DFT results

According to r2SCAN, NbCo3Si2 [P4/mmm] (on the lattice of NbCo3Al2) has an optical reflectance for 589 nm light of 47.53 %, an optical constant n at 589 nm of 3.564, an extinction coefficient k at 589 nm of 2.517, an optical constant n at 193 nm of 2.382 and an extinction coefficient k at 193 nm of 2.292.

According to rev-vdW-DF2, HNiS2 [Pmn21] (on the lattice of HRhS2) has an optical reflectance for 589 nm light of 44.43 %, an optical constant n at 589 nm of 2.265, an extinction coefficient k at 589 nm of 2.376, an optical constant n at 193 nm of 1.684 and an extinction coefficient k at 193 nm of 0.909.

At the r2SCAN level, Mn₃V₅ [#123] shows an optical reflectance for 589 nm light of 62.43 %, an optical constant n at 589 nm of 4.664, an extinction coefficient k at 589 nm of 4.193, an optical constant n at 193 nm of 0.642 and an extinction coefficient k at 193 nm of 2.665.

At the r2SCAN level, Co₃Ir₂Rh [#25] shows an optical reflectance for 589 nm light of 69.30 %, an optical constant n at 589 nm of 3.039, an extinction coefficient k at 589 nm of 4.825, an optical constant n at 193 nm of 1.047 and an extinction coefficient k at 193 nm of 1.929.